At the HSE06+D3 level, HfRuIBr₅ in Cm, #8 shows a density of 5.240 g/cm³, a mean distance to the nearest neighbour of 2.565 Å, a lattice constant a of 7.060 Å, a lattice constant b of 11.81 Å, a lattice constant c of 6.125 Å and a β of the conventional cell of 91.12 °.